Computed values

AlInCdO4 (Imma, orthorhombic)
functional: SevenNet-l3i5 (machine-learned potential)
B_0: 147 GPa

Sn3VS7Se (P3m1, trigonal), +2% biaxial strain in the (0001) plane
functional: rev-vdW-DF2
mean density of states in a window of roughly ±0.4 eV centred on E_F: 0.316 states/eV per atom
degree of spin polarisation around E_F: 70.63 %
maximum site-projected spin moment: 1.337 μ_B
E(ε) − E(0): 6.524 meV per atom
half-trace of the in-plane stress tensor (compression negative): 2.279 GPa

InSrGe (Pnma, orthorhombic), +3% uniaxial strain along [100], other dimensions held
functional: PBEsol
mean density of states in a window of roughly ±0.4 eV centred on E_F: 0.357 states/eV per atom
E(ε) − E(0): 5.264 meV per atom
σ (uniaxial, tension positive): 2.296 GPa

CoNiC2O6 (R-3, rhombohedral)
functional: LDA
E_f: -1.36 eV per atom

SiGe (R3m, rhombohedral)
functional: MACE-MPA-0 (machine-learned potential)
volume: 21.8 Å³ per atom

Ga4Te2SeS (P3m1)
functional: PBE+D3(BJ)
B_0: 30 GPa

TaTiBa2O6 (P4/mmm, tetragonal), +2.25% shear strain between [100] and [001]
functional: SevenNet-0 (machine-learned potential)
remark: without LO-TO splitting
highest-frequency Γ mode without LO–TO splitting: 475 1/cm

SnSeO4 (Pnma, orthorhombic)
functional: r2SCAN+rVV10
orientationally averaged effective hole mass (harmonic average): 1.357 m_e

AlIn3N2Sb2 (Cmm2, orthorhombic)
functional: r2SCAN
volume: 22.2 Å³ per atom

Sr4RhSbO8 (C2/m), +2.25% uniaxial strain along [010], other dimensions held
functional: PET-MAD-S 1.6 (machine-learned potential)
E(ε) − E(0): 5.429 meV per atom
σ (uniaxial, tension positive): 5.204 GPa

TiAl2SrO6 (P4/mmm, tetragonal), on the lattice of SrAl2ZrO6
functional: PBEsol
mean nearest-neighbour (NN) spacing: 1.976 angstrom
average of the 12 shortest interatomic distances from the Ti site: 2.489 angstrom

CuIn (P4/mmm), on the lattice of AgIn
functional: rSCAN
mean density of states in a window of roughly ±0.2 eV centred on E_F: 0.384 states/eV per atom
mean Fermi velocity ⟨v_F⟩: 11.60 10⁵ m/s

body-centered cubic Mo
functional: PBEsol
B_0: 277 GPa
measured: bulk modulus = 272.5 GPa (298 K, isothermal)

InGa (Pm-3m)
functional: PBEsol
mean density of states in a window of roughly ±0.2 eV centred on E_F: 0.408 states/eV per atom
mean Fermi velocity ⟨v_F⟩: 14.41 10⁵ m/s
elastic modulus C11: 45.78 GPa
elastic modulus C12: 51.16 GPa
elastic modulus C44: 9.11 GPa

anatase TiO2, +2% biaxial strain in the (001) plane
functional: LDA
E(ε) − E(0): 8.228 meV per atom
half-trace of the in-plane stress tensor (compression negative): 6.264 GPa

Hg2Zn2Se3Te (Pm)
functional: Stillinger-Weber (force field)
volume: 26.8 Å³ per atom